Calculations on the RuHf7O16(10-1) surface [P1, triclinic] with DFT-r2SCAN (remark: may be polar) yield a surface energy per unit area of 1.47 J/m².
Calculations on the tetragonal double perovskite WZnSr2O6(101) surface with DFT-r2SCAN yield a surface energy per unit area of 1.05 J/m².
Calculations on the SnAgSe2(11-20) surface [R-3m, rhombohedral] with RPBE yield a surface energy per unit area of 0.16 J/m².
With r2SCAN+rVV10, we obtain for the Ni5Sb(001) surface [I4/mmm, tetragonal] (treated as non-magnetic) a surface energy per unit area of 1.85 J/m².
With DFT-r2SCAN, we obtain for the Al6Mg4O12Te(310) surface [I-43m, cubic] (remark: may be polar) a surface energy per unit area of 1.78 J/m².
Calculations on the V8AgCa7O16(100) surface [C2, monoclinic] with DFT-r2SCAN yield a surface energy per unit area of 0.99 J/m².
Calculations on the In3Sr(10-11) surface [P63/mmc, hexagonal] with DFT-PBEsol yield a surface energy per unit area of 0.65 J/m².
Calculations on the (010) surface of Ag2HgGeSeS3 [Cm] with r2SCAN+rVV10 (remark: perhaps lowered by a distortion) yield a surface energy per unit area of 0.48 J/m².
Calculations on the (10-14) surface of Zr3N2 [R-3c] with r2SCAN+rVV10 yield a surface energy per unit area of 2.51 J/m².
With DFT-r2SCAN, we obtain for the Zr3N(30-31) surface [P6322, hexagonal] a surface energy per unit area of 2.08 J/m².
Calculations on the Nb2CuTe4(10-1) surface [Pm, monoclinic] with r2SCAN+rVV10 yield a surface energy per unit area of 0.48 J/m².
Calculations on the Au4CuMg3(110) surface [P4/mmm, tetragonal] with DFT-r2SCAN yield a surface energy per unit area of 0.96 J/m².
Calculations on the VOCl(001) surface [Pmmn, orthorhombic] with DFT-r2SCAN yield a surface energy per unit area of 0.03 J/m².
With DFT-r2SCAN, we obtain for the ZnSrGe2(001) surface [Cmcm, orthorhombic] a surface energy per unit area of 0.70 J/m².
Calculations on the (010) surface of AgCd2AlO4 [Pmn21] with DFT-r2SCAN yield a surface energy per unit area of 0.79 J/m².
Calculations on the Al5Pt2Ba(013) surface [Immm, orthorhombic] with DFT-r2SCAN yield a surface energy per unit area of 1.17 J/m².
With DFT-r2SCAN, we obtain for the (112) surface of La4Rh3Au [Pmm2] a surface energy per unit area of 0.94 J/m².
With DFT-r2SCAN, we obtain for the SnHgCu2Te2S2(001) surface [C2, monoclinic] a surface energy per unit area of 0.36 J/m².
With DFT-r2SCAN, we obtain for the Mo7Ga16SeO48(100) surface [Fmmm, orthorhombic] (remark: may be polar) a surface energy per unit area of 0.82 J/m².
With DFT-r2SCAN, we obtain for the Mo3V2TiB4(131) surface [Amm2, orthorhombic] a surface energy per unit area of 3.36 J/m².
Calculations on the L12 Rh3Ta(211) surface [Pm-3m, cubic] with DFT-r2SCAN yield a surface energy per unit area of 2.94 J/m².
With DFT-r2SCAN, we obtain for the Cu2Ni3La(10-10) surface [P6/mmm, hexagonal] (treated as non-magnetic) a surface energy per unit area of 1.70 J/m².
With DFT-r2SCAN, we obtain for the half-Heusler CoTiSb(111) surface (treated as non-magnetic) (remark: may be polar) a surface energy per unit area of 1.97 J/m².
Calculations on the (10-17) surface of Sc16O15 [R-3m] with r2SCAN+rVV10 yield a surface energy per unit area of 1.43 J/m².
With r2SCAN+rVV10, we obtain for the GaRhSc2(001) surface [P4/mmm, tetragonal] a surface energy per unit area of 1.74 J/m².
Calculations on the (110) surface of Al5Sb3Te3 [Pmm2] with DFT-r2SCAN yield a surface energy per unit area of 0.58 J/m².
Calculations on the Zr2HfO(113) surface [Pnna, orthorhombic] with r2SCAN+rVV10 yield a surface energy per unit area of 2.12 J/m².
With r2SCAN+rVV10, we obtain for the ordered As2Te2.5Se0.5(40-1) surface [Cm, monoclinic] a surface energy per unit area of 0.28 J/m².
Calculations on the NiAs-type ScTe(10-10) surface with DFT-PBEsol yield a surface energy per unit area of 0.71 J/m².
With DFT-r2SCAN, we obtain for the (20-21) surface of IrSb [P63/mmc] a surface energy per unit area of 1.04 J/m².
With DFT-r2SCAN, we obtain for the Al3Pd2U(11-20) surface [P6/mmm, hexagonal] a surface energy per unit area of 1.65 J/m².
Calculations on the MnCs2S2(010) surface [Ibam, orthorhombic] with DFT-r2SCAN yield a surface energy per unit area of 0.15 J/m².